Simulation summary

perovskite SrTiO3 with 1 Mg for Ti and 2 La for Sr in 4 formula units, lowest arrangement found, stress-free, space group P1, pseudocubic axes a ≤ b ≤ c / PBEsol (remark: the same calculation in r2SCAN+rVV10 missed its lab check; the cell is polar, so this may be a frozen ferroelectric's response; omits the quantum motion that keeps real SrTiO3 non-polar) / a-axis soft-mode frequency: 90 1/cm / soft-mode frequency along the b axis: 143 1/cm / soft-mode frequency along the c axis: 137 1/cm / fraction of the a-axis ionic permittivity due to the soft mode: 0.73 / soft-mode fraction of the ionic dielectric constant along b: 0.26 / fractional soft-mode contribution to ε_ion along c: 0.14
MoO2Cl2 on bare wurtzite-structured ZnO(10-10), adsorbed as the whole molecule, 0.75 per square nanometre / r2SCAN+rVV10 (remark: partly dissociated, with a bond stretched by over 18%; at best metastable, as a reacted form is lower in r2SCAN+rVV10) / E_def(surface): 1.42 eV / adsorbate deformation energy: 2.69 eV / interaction energy between the distorted adsorbate and distorted surface: -6.90 eV / nonlocal correlation contribution to the adsorption energy (dispersion): -0.42 eV / ΔZPE_ads: 0.03 eV / highest adsorbate harmonic frequency: 1028 1/cm
two-atom system of uncharged Lu and Au in free space, lab energies for Au on stationary Lu, classical scattering off the repulsive wall of the lowest electronic state found / scalar-relativistic r2SCAN (remark: not checked against measurements) / cross-section for nuclear stopping at an energy of 213 eV: 565 eV Å² / cross-section for nuclear stopping at an energy of 638 eV: 1140 eV Å² / cross-section for nuclear stopping at an energy of 2126 eV: 2290 eV Å² / cross-section for nuclear stopping at an energy of 6377 eV: 4070 eV Å²
bare TiN(100), reaction HBpin → B(pin)* + H* (HBpin = pinacolborane), 1.16 nm² cell / optB88-vdW//r2SCAN+rVV10 (remark: r2SCAN+rVV10 missed its lab check on barriers) / energy barrier with respect to the adsorbed state: 1.32 eV / transition-state energy relative to the separated reactants: -0.27 eV
cubic RuAl (Pm-3m), V_Ru–O complex, O with 2 Al and 3 Ru neighbors / RPBE on rescaled r2SCAN geometries (remark: not checked against measurements) / E_b of interstitial O to the vacancy (no ZPE, E_b > 0 for attraction): 0.98 eV / energy released when the vacancy captures an interstitial O atom (positive if exothermic, with r²SCAN zero-point correction): 0.98 eV
amorphous 1:1:2 indium-gallium-zinc oxide, O atom (neighbours Ga at 1.85 Å (which has 4 O), Ga at 1.86 Å (3 O), In at 2.13 Å (6 O); 2.84 Å from the defect) at an O vacancy (charge +1; the missing O was bonded to 1 Ga and 3 Zn; nearest metals Ga at 1.6 Å, Zn at 2.0 Å, Zn at 2.1 Å, Zn at 2.3 Å and Zn at 3.3 Å) / LAK on r2SCAN geometries (remark: a learned potential made the glass; this form is never the stable one in HSE06) / s-projected atomic spin population (PAW sphere): 0.004 electrons / α minus β p-electron population in the atom's PAW sphere: 0.047 electrons
layered hexagonal Al0.67Sc0.33N doped with 8.33 cat% Y, held flat, pinned to the wurtzite polymorph's (0001) surface mesh, biaxial in-plane strain of +3%, cation disorder from a single Al28Sc16Y4N48 SQS / PBEsol (remark: not checked against measurements) / cell parameter a: 3.433 angstrom / lattice parameter c: 4.418 angstrom
reaction Si(CH3)(N(C(CH3)(NCH(CH3)2))(CH(CH3)2))* → iPr-amd* + SiCH3* on Co(0001), iPr-amd: N,N'-diisopropylacetamidinate / rev-vdW-DF2 (remark: this method missed its lab check) / forward activation barrier from the adsorbed reactant: 0.29 eV